According to MACE-MPA-0 (machine-learned potential), Mg4Zr3TiO12 (space group P-1) (remark: doubtful: the cell and its end members may not have kept one structure) has an energy of mixing from MgTiO3 and MgZrO3 in the Pnma structure of 8.387 meV/atom.